DFT results

hexagonal Ti2GaB [P6_3/mmc, no. 194] was studied in GGA-PBEsol, where its density of states N(E) averaged over approximately EF ± 0.2 eV equals 0.659 states/eV per atom.